DD-PBE0 on HSE06 geometries run on sapphire (Al2O3), complex of germanium substituting for aluminum and nitrogen substituting for oxygen (GeAl–NO), charge +1, spin 1/2, about C1 symmetry, nucleus: Al with 5 O at 1.86 to 1.98 Å and 1 N at 1.92 Å, 1.92 Å from the atom with the most spin finished: ²⁷Al CQ = -3.92 MHz, local spin population from Voronoi analysis = -0.001 electrons
r2SCAN on HSE06 geometries run on wurtzite AlN (P6_3mc), complex of germanium substituting for aluminum and hydrogen in an interstitial position (Ge_Al–H_i), charge -1, spin 1/2, about Cs symmetry, nucleus: Al with 4 N at 1.87 to 1.90 Å, 6.23 Å from the atom with the most spin, mean of 2 alike (remark: this charge is never the stable one) finished: ²⁷Al CQ = 2.24 MHz, local spin population from Voronoi analysis = 0.002 electrons